1. CoNiAl2 (Pmc21, no. 26): PET-OMat-S (machine-learned potential) (remark: without LO-TO splitting) highest optical phonon frequency at Γ 404 1/cm
2. (001)-oriented Zn2C surface (P42/mnm, no. 136), film 4.9 angstroms in thickness: optB86b-vdW density of electronic states g(E) within roughly 0.2 eV on either side of the Fermi level 0.593 states/eV per atom
3. TaNbCr4 (F-43m), Mn substituting for Ta, 1 in 4: vdW-DF-C09 (remark: doubtful: it includes the strain energy of another functional's geometry) substitutional energy 1.10 eV
4. Si5C (I-4m2, no. 119): PBEsol density of electronic states g(E) within roughly 0.4 eV on either side of the Fermi level 0.099 states/eV per atom
5. Co2CuAg (Pmm2, no. 25): LDA cell volume per atom 11.9 A^3/atom
6. ordered W0.375Mo0.625N (Cm, no. 8), substitutional manganese on the tungsten site (site 1 of 3), on 1 of 6 sublattice sites: PBE (remark: doubtful) length of lattice vector a 9.931 Å, lattice parameter b 5.719 Å, unit-cell edge length c 5.666 Å, average bond length at the dopant site (6 nearest neighbors) 2.139 Å, per-atom volume change ΔV/V0 -1.200 %
7. rock-salt tantalum monocarbide (Fm-3m, no. 225), substitutional nitrogen on the carbon site, on 1 of 16 sublattice sites: PBE density of electronic states g(E) within roughly 0.4 eV on either side of the Fermi level 0.302 states/eV per atom
8. (11-20)-oriented ordered AlP0.5Sb0.5 surface (R3m, no. 160), film 16.6 angstroms in thickness: PBE mean nearest-neighbour (NN) spacing 2.452 Å, distance between the top and bottom atomic planes of the slab 15.65 Å, minimum interatomic distance 2.340 Å
9. antimony tritelluride (R-3m, no. 166), 2D form, 2 ML: r²SCAN+rVV10 EA 4.21 eV
10. Nb3MoCrN5 (P3m1, no. 156): PBEsol density of electronic states g(E) within roughly 0.4 eV on either side of the Fermi level 0.422 states/eV per atom
11. (010)-oriented MnP-type palladium monogermanide surface, film 7.1 angstroms in thickness: r²SCAN+rVV10 density of electronic states g(E) within roughly 0.4 eV on either side of the Fermi level 0.403 states/eV per atom
12. (10-10)-oriented nickel monoaluminide surface (R-3m, no. 166), film 7.1 angstroms in thickness: r²SCAN+rVV10 density of electronic states g(E) within roughly 0.2 eV on either side of the Fermi level 0.516 states/eV per atom
13. BiSbSeTe2 (Cm, no. 8): PBEsol length of lattice vector a 19.85 Å, lattice parameter b 4.244 Å, unit-cell edge length c 7.348 Å, mass density 7.194 g/cm3, mean nearest-neighbour (NN) spacing 2.974 Å, lattice angle β of the conventional cell 97.34 degrees
14. (10-10)-oriented InGaAlAs3 surface (P63mc, no. 186), film 10.6 angstroms in thickness: HSE06@PBE computed Eg 1.46 eV
15. LaNiBN (P4/nmm, no. 129), substitutional iron on the nickel site, on 1 of 8 sublattice sites: PBE density of electronic states g(E) within roughly 0.4 eV on either side of the Fermi level 0.389 states/eV per atom
16. (010)-oriented Ti3CN2 surface (Cmmm, no. 65), film 6.4 angstroms in thickness: rev-vdW-DF2 density of electronic states g(E) within roughly 0.2 eV on either side of the Fermi level 0.280 states/eV per atom
17. TiVCo6N2 (Fm-3m, no. 225): PBE density of electronic states g(E) within roughly 0.4 eV on either side of the Fermi level 0.995 states/eV per atom, spin polarisation of the electronic states near the Fermi level 8.07 %, largest atomic spin magnetic moment 1.464 Bohr magnetons
18. ordered MoS0.5Se0.5Te (P3m1, no. 156): rev-vdW-DF2 computed largest eigenvalue gap in the neighborhood of the Fermi level 0.480 eV, computed HOMO-LUMO gap 0.480 eV
19. ordered Hf0.5Zr0.5N (P-6m2, no. 187): SevenNet-l3i5 (machine-learned potential) incompressibility 268 GPa
20. Si7C (P-43m, no. 215): PBE mass density 2.472 g/cm3, mean nearest-neighbour (NN) spacing 2.139 Å, length of lattice vector a 5.194 Å, average nearest-neighbor distance around C (CN = 4) 2.020 Å, average nearest-neighbor distance around Si (CN = 4) 2.290 Å
21. cerussite (lead carbonate) (Pnma, no. 62), (001) facet, film 17.1 angstroms in thickness: PET-MAD-S 1.6 (machine-learned potential) specific surface energy 0.34 J/m^2
22. HfZrS4 (C2/m), sheet, 1 layer: PBEsol computed Eg 1.05 eV
23. (010)-oriented TiPdSi2 surface (P21/m, no. 11), film 7.0 angstroms in thickness: BLYP work function 3.98 eV
24. (110)-oriented cubic aluminum nitride surface (F-43m, no. 216), film 7.7 angstroms in thickness: PBEsol valence band maximum below the vacuum level 5.53 eV; vs experiment: AlN (P63mc): ionisation energy 9.5 eV (air-exposed epitaxial film, unchanged after sputter and anneal, synchrotron ARUPS)
25. ordered Ga0.8Al0.2Sb0.6As0.4 (Imm2, no. 44): r2SCAN heat of formation -0.31 eV atom⁻¹
26. (110)-oriented half-Heusler TiPtGe surface, film 10.6 angstroms in thickness: PBE mean nearest-neighbour (NN) spacing 2.542 Å, distance between the top and bottom atomic planes of the slab 8.590 Å, minimum interatomic distance 2.504 Å
27. ordered Cd0.5Zn0.5Mo0.5W0.5O4 (P2, no. 3): PET-MAD-S 1.6 (machine-learned potential) cell volume per atom 11.7 A^3/atom
28. (001)-oriented lanthanum tantalate surface (C2/m, no. 12), film 14.2 angstroms in thickness: PBE computed Eg 3.40 eV
29. CaLaSn (P63/mmc), neutral Ca vacancy, 36-atom cell, from the pure elements: r2SCAN formation energy 0.72 eV
30. ordered Mg0.5Zn0.5O (P3m1, no. 156), substitutional copper on the zinc site, on 1 of 9 sublattice sites: PBEsol substitutional energy 2.68 eV
31. (10-10)-oriented ordered Zr0.5Ti0.5N surface (R-3m, no. 166), film 4.5 angstroms in thickness: LDA density of electronic states g(E) within roughly 0.2 eV on either side of the Fermi level 0.540 states/eV per atom
32. (11-20)-oriented PtNiAl3 surface (P3m1, no. 156), film 8.2 angstroms in thickness: r2SCAN specific surface energy 1.70 J/m^2